Compound & Symmetry & Case & Method & Remark & Result \\
\hline
Cu$_{2}$IrTi & P4/mmm & - & SCAN & - & formation energy -0.38 eV/atom \\
GaBP$_{2}$ & P-4m2 & - & DFT (r2SCAN) & - & electron band mass 0.26 m0 \\
Ti2Mo2C3 & C2/m & +1.5% biaxial strain in the (001) plane & DFT-PBEsol & - & lowest optical-branch frequency at the BZ center (negative for an imaginary mode) 182.9 cm⁻¹ \\
Cd$_{3}$PbS$_{2}$Te$_{2}$ & P3m1 & - & hybrid DFT (HSE06) & - & calculated band gap 1.13 eV \\
antiperovskite PtCr$_{3}$N & - & - & BEEF-vdW & not the ground state; doubtful & density of states within about 0.2 eV of the Fermi energy 1.531 states/eV per atom \\
PbSnSi$_{2}$Te$_{6}$ & P312 & - & BEEF-vdW & - & formation energy -0.17 eV/atom \\
Sr$_{3}$OS$_{2}$ & P-3m1 & - & DFT-PBEsol & - & θ$_{D}$^el 336.5 K \\
Hf2GeS4Se2 & Cm & -1.5% uniaxial strain along [010], other dimensions held & B3LYP & - & calculated lowest direct bandgap 1.598 eV \\
SnCoCl$_{5}$F & P1 & at 1 GPa & hybrid DFT (HSE06) & - & d$_{max}$ from Co to its first coordination shell 2.485 Å; volume strain ε$_{V}$ -3.160 % \\
Al$_{4}$Nb$_{2}$La & I4/mmm & - & DFT (r2SCAN) & - & intrinsic resistivity at 300 K 70.8 micro-ohm cm \\
TiHfZn$_{2}$N$_{4}$ & P2/m & - & DFT-PBEsol & - & arithmetic mean of the Voigt and Reuss shear moduli 64.05 GPa; Young's modulus (Voigt–Reuss–Hill average) 175.0 GPa; highest Gamma-point phonon wavenumber of the calculated cell 673.5 cm⁻¹; Poisson's ratio (Hill) 0.366; longitudinal sound velocity v$_{l}$ (polycrystalline) 6.045 km/s; transverse sound velocity v$_{t}$ of the polycrystalline aggregate 2.778 km/s \\
ZnAgMgSr & R3m & - & WC & - & density of states within about 0.2 eV of the Fermi energy 0.508 states/eV per atom; average band velocity magnitude at E$_{F}$ 6.732 10⁵ m/s \\